DFT results

r2SCAN meta-GGA run on cochromite (cobalt chromite) finished: net magnetization = 0.43 μ_B/atom; vs experiment: saturation moment per atom = 0.0257 μB (spinel, 4 K)
r2SCAN meta-GGA run on (311)-oriented orthorhombic Ba-Au-Cd compound BaAu3Cd2 surface in Cmcm finished: work function φ = 3.40 eV